Within r2SCAN+D4, the (010) surface of BeZnS2 in Cm (9.0 Å film) is found to have a surface energy of 0.70 J/m^2.